Calculated properties

intermetallic CaZnIn (space group Pnma, orthorhombic), neutral vacant Ca site, 24 atoms per supercell by r²SCAN+SOC => electronic DOS in a window of about ±0.4 eV centered on the Fermi energy 0.420 states/eV per atom
TaNbW4 (space group P-3m1), Pb substituting for Ta, 1 in 6 by r2SCAN => electronic DOS in a window of about ±0.4 eV centered on the Fermi energy 0.480 states/eV per atom
CoPdNi (space group P3m1) by r2SCAN => electronic DOS in a window of about ±0.4 eV centered on the Fermi energy 0.987 states/eV per atom, near-E$_{F}$ spin polarization -67.84 %, largest on-site spin moment 2.025 μ_B
Fe2RhAu (space group P4/mmm), neutral Au vacancy, 32-atom cell by PBEsol => electronic DOS in a window of about ±0.4 eV centered on the Fermi energy 0.909 states/eV per atom, near-E$_{F}$ spin polarization -33.75 %, total spin moment per cell 52.94 μ_B, largest on-site spin moment 2.941 μ_B
intermetallic Ru$_{9}$Ir$_{7}$ (space group P3m1, trigonal), Pd dopant on a Ru site (site 7 of 9), doped with 11.1% palladium by HSE06 => electronic DOS in a window of about ±0.4 eV centered on the Fermi energy 0.739 states/eV per atom
intermetallic RhGa$_{4}$Al (space group I4/mcm, tetragonal) by LDA (VWN) => electronic DOS in a window of about ±0.4 eV centered on the Fermi energy 0.358 states/eV per atom
intermetallic BaNi$_{3}$Ga$_{2}$ (space group P$\bar{1}$, triclinic) by HSE06 => electronic DOS in a window of about ±0.4 eV centered on the Fermi energy 0.440 states/eV per atom
intermetallic HfCoNi$_{4}$ (space group F$\bar{4}$3m, cubic), neutral antisite Co on the Hf sublattice, 24 atoms per supercell by PBEsol => electronic DOS in a window of about ±0.4 eV centered on the Fermi energy 1.337 states/eV per atom, near-E$_{F}$ spin polarization -49.73 %, total spin moment per cell 13.16 μ_B, largest on-site spin moment 1.846 μ_B
CrB-type niobium monoboride by SCAN+rVV10 => electronic DOS in a window of about ±0.4 eV centered on the Fermi energy 0.230 states/eV per atom
Pd2Au8Ag (space group C2/m) by r2SCAN => electronic DOS in a window of about ±0.4 eV centered on the Fermi energy 0.296 states/eV per atom
B20 PtAl by optB88-vdW => electronic DOS in a window of about ±0.4 eV centered on the Fermi energy 0.243 states/eV per atom
Pd$_{2}$SnTe$_{3}$Se$_{3}$ (space group Cm, monoclinic), neutral interstitial H, 27 atoms per supercell by MS-B86bl => electronic DOS in a window of about ±0.4 eV centered on the Fermi energy 0.426 states/eV per atom
Fe5Ge3 (space group C2/c), Co substituting for Fe (site 1 of 3), 1 in 20 by r2SCAN => electronic DOS in a window of about ±0.4 eV centered on the Fermi energy 0.539 states/eV per atom, near-E$_{F}$ spin polarization -38.90 %, total spin moment per cell 48.04 μ_B, largest on-site spin moment 2.756 μ_B
Nb$_{5}$GaSb$_{2}$ (niobium gallium antimonide) (space group C2/c, monoclinic), neutral vacant Sb site, 32 atoms per supercell by r2SCAN => electronic DOS in a window of about ±0.4 eV centered on the Fermi energy 0.611 states/eV per atom
intermetallic SrY$_{2}$Sn$_{9}$ (space group P4/mmm, tetragonal), neutral vacant Sn site (site 3 of 4), 24 atoms per supercell by HISS => electronic DOS in a window of about ±0.4 eV centered on the Fermi energy 0.423 states/eV per atom
L10 titanium aluminide, Pb dopant on a Ti site, site fraction 1/16 by mTASK => electronic DOS in a window of about ±0.4 eV centered on the Fermi energy 0.665 states/eV per atom
Ba2GeBi5 (space group I4mm) by AM05 => electronic DOS in a window of about ±0.4 eV centered on the Fermi energy 0.497 states/eV per atom
Ti2In5 (space group P4/mbm), Hf substituting for Ti, 1 in 8 by HSE06 => electronic DOS in a window of about ±0.4 eV centered on the Fermi energy 0.486 states/eV per atom
intermetallic UPtGa (space group P$\bar{6}$2m, hexagonal), Si dopant on a Ga site, doped with 16.7% silicon by HSE06 => electronic DOS in a window of about ±0.4 eV centered on the Fermi energy 0.355 states/eV per atom, near-E$_{F}$ spin polarization 12.43 %, total spin moment per cell 14.23 μ_B, largest on-site spin moment 2.063 μ_B
Zn3Ga5 (space group R-3m), neutral Ga vacancy (next to 6 Ga), 32-atom cell by HSE06 => electronic DOS in a window of about ±0.4 eV centered on the Fermi energy 0.304 states/eV per atom
Hf$_{2}$ZrNi$_{4}$Si$_{4}$ (hafnium zirconium nickel silicide) (space group C2/m, monoclinic), neutral Si self-interstitial, 33 atoms per supercell by HSE06 => electronic DOS in a window of about ±0.4 eV centered on the Fermi energy 0.273 states/eV per atom
intermetallic Pt$_{7}$Ag$_{5}$ (space group C2/m, monoclinic), neutral vacant Ag site (site 3 of 3), 36 atoms per supercell by r2SCAN => electronic DOS in a window of about ±0.4 eV centered on the Fermi energy 0.634 states/eV per atom
intermetallic Ag$_{2}$In (space group Pnma, orthorhombic), neutral antisite In on the Ag sublattice (site 1 of 2), 24 atoms per supercell by r²SCAN+D3(BJ)-ATM => electronic DOS in a window of about ±0.4 eV centered on the Fermi energy 0.289 states/eV per atom
Ca2MgAl3 (space group R-3m), Sn substituting for Al, 1 in 24 by HSE03 => electronic DOS in a window of about ±0.4 eV centered on the Fermi energy 0.477 states/eV per atom